{"formula": "BaNd2Ir2H12Te", "sg": "C2/m", "xc": "r2SCAN", "remark": "4f moments left out", "net magnetization [μB per atom]": 0.00}
{"formula": "Ba5LaZn2Ta4O18", "sg": "P3", "xc": "r2SCAN", "remark": "the magnetic order is undecided", "net magnetization [μB per atom]": 0.03}
{"formula": "Pt3Bi4Te2", "sg": "P31m", "xc": "r²SCAN+rVV10", "net magnetization [μB per atom]": 0.00}
{"formula": "Hf2Ti4AuC4Cl3", "sg": "C2/m", "xc": "PBEsol", "net magnetization [μB per atom]": 0.00}
{"formula": "Li5SbTe", "sg": "P4/mmm", "xc": "HSE06+D3", "net magnetization [μB per atom]": 0.00}
{"formula": "Cu2Al2Te3Se", "sg": "Pmn2_1", "xc": "r²SCAN+rVV10", "net magnetization [μB per atom]": 0.00}
{"formula": "Li2Mg30Zn8O39", "sg": "Cmmm", "xc": "r2SCAN", "net magnetization [μB per atom]": 0.00}
{"formula": "V5O8(PO4)3", "sg": "P4/n", "xc": "r2SCAN", "net magnetization [μB per atom]": 0.00}